We ran r²SCAN+rVV10 on rhombohedral Pb₂SBr₂ (R-3m) and found that its electron effective mass is 0.31 m_e.

We ran HSE03 on tetragonal CrLiKO₄ (I-4) and found that its electron effective mass is 4.05 m_e.

We ran DFT-r2SCAN on trigonal AlWTiC (P-3m1) (constrained to the TiCrAlC lattice) and found that its density of states within about 0.2 eV of the Fermi level is 0.289 states/eV per atom.

We ran r²SCAN-L on tetragonal Zn₂Sn₂PbTe₅ (I4mm) and found that its density of states within about 0.2 eV of the Fermi level is 0.157 states/eV per atom.

We ran SevenNet-l3i5 (machine-learned potential) on cubic Mn₃LiC (Pm-3m) and found that its lowest optical phonon at the zone centre (negative if imaginary) is 173.3 cm⁻¹.

When trigonal Zn₃Mg₃Se₄Te₂ (P3m1) is calculated with PET-OMAD-S+D3(BJ) (machine-learned potential), the formation energy is -0.73 eV/atom.

We ran MACE-MPA-0 (machine-learned potential) on monoclinic Sr₅N₂Se₂ (C2/m) and found that its bulk modulus is 44 GPa.

We ran rSCAN on tetragonal Pd₅Pt₂Co (I4/mmm) (ferromagnetically ordered) and found that its density of states within about 0.4 eV of the Fermi level is 1.167 states/eV per atom, its spin polarisation near the Fermi level is -27.29 % and its largest spin moment on one atom is 2.333 μB.